Simulation summary

[DFT-r2SCAN] Zr3CuAl3Ge2 [#189] (remark: doubtful: the average over energy may be far from the value at the Fermi level itself, and can even change the other way): density of states within about 0.2 eV of the Fermi energy = 0.276 states/eV per atom
[DFT (LDA)] RhIr2 [#139]: density of states within about 0.2 eV of the Fermi energy = 0.985 states/eV per atom, mean carrier speed at the Fermi energy = 6.257 10⁵ m/s, Drude plasma energy ħω_p averaged over directions = 9.626 eV, free-carrier plasma energy in the ab plane = 9.876 eV, c-axis Drude plasma frequency = 9.106 eV, bulk resistivity × MFP, directional mean = 4.019 10⁻¹⁶ Ω m²
[DFT (LDA)] Ta2GaC MAX phase [P63/mmc], +2.4% uniaxial strain along [1-100], other dimensions held: density of states within about 0.2 eV of the Fermi energy = 0.416 states/eV per atom
[DFT-HSE06] NbAl2C2 [#166]: density of states within about 0.2 eV of the Fermi energy = 0.204 states/eV per atom, modulus of rigidity (Hill average) = 112.0 GPa, E_VRH = 278.9 GPa, elastic stiffness constant C11 = 454.3 GPa, elastic stiffness constant C12 = 95.12 GPa, elastic stiffness constant C13 = 58.24 GPa